{"formula": "SrIn2SbP", "sg": "P63mc", "xc": "GGA-PBE", "length of lattice vector a [Å]": 4.386, "unit-cell edge length c [Å]": 18.62, "mass per unit volume [g/cc]": 5.032, "average nearest-neighbor distance [Å]": 2.863, "minimum first-shell coordination distance d_min of Sb [Å]": 2.845, "d_max from Sb to its first coordination shell [Å]": 2.845}
{"formula": "Sn₃Se₄S₂", "case": "isolated sheet, uniaxially strained in-plane by -2%, normal to a shortest lattice vector", "xc": "r2SCAN meta-GGA", "length of lattice vector a [Å]": 6.578, "cell parameter along the b axis [Å]": 11.11, "average nearest-neighbor distance [Å]": 2.626, "thickness between the outermost atoms [Å]": 3.201, "minimum first-shell coordination distance d_min of S [Å]": 2.567, "d_max from S to its first coordination shell [Å]": 2.614}